{"compound": "K2Li3Br5", "space_group": "C2/m", "system": "(010) surface, 8.4 Å film", "method": "HSE06 hybrid DFT", "calculated minimum direct band gap [eV]": 5.346}
{"compound": "Ga6Te3Se2S", "space_group": "Cm", "system": "neutral Ga vacancy (site 2 of 6), 36-atom cell, from the pure elements", "method": "rVV10", "E_form [eV]": 1.95}
{"compound": "Mg₂Pd₄AuBi", "space_group": "R-3m", "system": "(11-20) surface, slab thickness = 11.3 Å", "method": "r2SCAN meta-GGA", "work function φ [eV]": 4.30}
{"compound": "Sb₃AsTe₃", "space_group": "Pm", "method": "optB88-vdW", "near-Fermi-level density of states (DOS, window half-width ≈ 0.4 eV) [states/eV per atom]": 0.175}
{"compound": "AgF2H", "space_group": "R-3m", "system": "(11-20) surface, 9.2 Å film", "method": "HSE06@PBE", "calculated minimum direct band gap [eV]": 3.844}
{"compound": "ZrSn2S6", "space_group": "P-31m", "system": "I substituting for S, 1 in 18", "method": "r²SCAN+D3(BJ)", "a [Å]": 6.432, "c lattice constant [Å]": 6.122, "average distance from the dopant site to its 3 nearest neighbors [Å]": 3.007, "relative change in volume per atom [%]": 4.563}
{"compound": "YMnSiN", "space_group": "P4/nmm", "system": "(100) surface, slab thickness = 3.6 Å", "method": "r2SCAN meta-GGA", "remark": "doubtful: it includes the strain energy of another functional's geometry", "surface formation energy [J/m2]": 1.87}
{"compound": "Sr₂MgS₂I₂", "space_group": "I4/mmm", "method": "N12", "Debye temperature Θ_D from the average sound velocity [K]": 232.2}
{"compound": "Sr4HfCoO8", "space_group": "Cmmm", "system": "neutral O vacancy (next to 1 Co), 28-atom cell", "method": "DFT (PBEsol)", "near-Fermi-level density of states (DOS, window half-width ≈ 0.4 eV) [states/eV per atom]": 0.318, "spin polarization near the Fermi level [%]": -45.18, "total spin moment m_s of the cell [Bohr magnetons]": 2, "largest local spin magnetic moment μ_spin [Bohr magnetons]": 1.306}
{"compound": "Mg6TiO8", "space_group": "Fm-3m", "system": "Ga substituting for Mg, 4.17% Ga", "method": "PBEsol+DMFT", "maximum long-time d-shell magnetic moment in the paramagnetic phase [Bohr magnetons]": 0.031, "largest instantaneous d-shell magnetic moment [Bohr magnetons]": 1.104}
{"compound": "AgCl", "space_group": "R3m", "system": "(11-20) surface, 6.3 Å film", "method": "DFT (PBEsol)", "calculated minimum direct band gap [eV]": 1.954, "measured": "bulk AgCl (Fm-3m): smallest direct gap = 5.15 eV (single crystal, direct transition at zone centre)"}
{"compound": "In₂NP", "space_group": "P3m1", "system": "neutral In vacancy (site 4 of 6), 36-atom host supercell, chemical potentials taken from the elemental phases", "method": "MACE-MPA-0 (machine-learned potential)", "E_form [eV]": 3.21}
{"compound": "Ca₂Rh₄Sn₃Sb", "space_group": "P-4m2", "system": "neutral Sn vacancy (4-fold site), 30-atom supercell", "method": "r2SCAN meta-GGA", "near-Fermi-level density of states (DOS, window half-width ≈ 0.4 eV) [states/eV per atom]": 0.502}
{"compound": "InGa3", "system": "(100) film, about 8 Å thick ({110} on the underlying tetragonal axes), with Sn for the outermost Ga", "method": "HISS", "calculated electronic band gap [eV]": 0.00}
{"compound": "Rb₂KCoH₆", "space_group": "Fm-3m", "method": "DFT (PBEsol)", "enthalpy of formation [eV atom⁻¹]": -0.26}
{"compound": "TaIrSi", "space_group": "Pnma", "system": "Sc substituting for Ta, 1 in 8", "method": "r2SCAN meta-GGA", "substitutional energy [eV]": -0.91}